First-principles data

Rh2O3 (Pbcn, no. 60), (010) surface plane, 5.2 Å thick film by r²SCAN+SOC => theoretical band-gap energy 0.00 eV [experiment: bulk Rh2O3 (I, R-3c): band gap = 1.4 eV]
CsSnFBr2 (P2_1/m, no. 11) by optB88-vdW => theoretical band-gap energy 2.81 eV
RuTlF6 (R-3m, no. 166), (11-20) surface plane, 3.9 Å thick film by DFT-PBEsol => theoretical band-gap energy 1.03 eV
AlInSe5 (Cc, no. 9) by r²SCAN+D3(BJ) => theoretical band-gap energy 1.66 eV
Rh2CoAl3 (P4/mmm, no. 123), (101) surface plane, 11.1 Å thick film by HISS => theoretical band-gap energy 0.00 eV
In2HfCl2Br4 (C2/m, no. 12), (001) surface plane, 11.9 Å thick film by DFT (LDA) => theoretical band-gap energy 2.74 eV
ScBi3Se6 (P21/m), (010) surface, 4.0 Å film by hybrid DFT (HSE06) => theoretical band-gap energy 1.89 eV
rock-salt YS by hybrid DFT (HSE06) => theoretical band-gap energy 0.00 eV [experiment: band gap = 0 eV (a metal, no gap)]
ScCuOS (P4/nmm, no. 129), (101) surface plane, 9.9 Å thick film by hybrid DFT (HSE06) (remark: doubtful: the cells may differ in a second way, such as a distortion that only some of them made, so their differences needn't come from the stated change) => theoretical band-gap energy 2.23 eV
Sn2SSe (Pmc21) by HSE06@PBE => theoretical band-gap energy 0.84 eV
Mo3As (Pm-3n, no. 223) by hybrid DFT (HSE06) => theoretical band-gap energy 0.00 eV
CaO3, (010) film, about 9 Å thick, with S for the outermost O by hybrid DFT (HSE06) => theoretical band-gap energy 3.89 eV
Sc2Al3InTe8 (C2/m, no. 12) by BEEF-vdW => theoretical band-gap energy 0.00 eV
Ti2WRh (P4/mmm, no. 123), (110) surface plane, 8.7 Å thick film by DFT (LDA) => theoretical band-gap energy 0.00 eV
Li4OBr2 (I4/mmm, no. 139), (100) surface plane, 3.9 Å thick film by HSE12s => theoretical band-gap energy 5.27 eV
PdZn8 (I4/mmm), (100) surface, 8.1 Å film by hybrid DFT (HSE06) => theoretical band-gap energy 0.00 eV